stannite Ag2CdGeSe4 / r2SCAN+rVV10 / shear elastic modulus 12.1 GPa / Young's modulus E 33.8 GPa / Poisson's ratio 0.40 / crystal density 5.72 g/cm^3 / bulk modulus 55.4 GPa / AU 0.70